r2SCAN+rVV10 gives a neutral P atom on Sb's site in clean AlSb(110) surface (1.61 nm² surface cell) a Bader charge of the P atom in the top atomic layer of -2.04 e, a q(P) from Bader partitioning, layer 2 of -2.19 e, a P Bader charge, third atomic layer of -2.16 e, a Bader charge of P in layer 4 of -2.16 e and a P Bader charge, sixth atomic layer of -2.16 e. r2SCAN+rVV10 gives a neutral P atom on N's site in H-covered GaN(0001) surface (75% H coverage of the top-layer atoms, lateral cell area 1.05 nm²) (remark: includes a rearrangement of the surface) a Bader charge of P in layer 4 of -1.17 e.